Calculations on HfMo5 (Cmmm) with GAM yield a DOS within ~0.2 eV of EF of 0.477 states/eV per atom.
With r2SCAN+rVV10, we obtain for C4H7N3Se2 (P2_1/c) (remark: doubtful: the cells may differ in a second way, such as a distortion that only some of them made, so their differences needn't come from the stated change) a hole effective mass mh* harmonically averaged over directions of 1.013 m0.